Computed values

formula; space group; system; theory; result
Cd5ZnTe6(10-10) surface; P31m; 6.8 Å thick; MACE-MPA-0 (machine-learned potential); E_surf 0.16 J/m^2
Sc4TeSe5; C2; -; SevenNet-l3i5+D3(BJ) (machine-learned potential); "transverse wave speed cT in a polycrystalline solid 2.170 km/s; Debye temperature ΘD from the average sound velocity 250.0 K"